First-principles data

formula & space group & functional & result \\
\hline
Pd2SbTe & P-6m2 & r2SCAN & average volume per atom 21.3 Å3/atom \\
Nb2Ru3V & Pmma & r2SCAN & average Bader charge of Nb 1.09 e; average Bader charge of V 1.14 e; average Bader charge of Ru -1.10 e \\